DFT results

Ruddlesden-Popper Ca3Hf2O7, stress-free by r2SCAN+rVV10 (remark: not checked against measurements) → energy relative to 2 perovskite CaHfO3 + 1 rock-salt CaO 295.9 meV per formula unit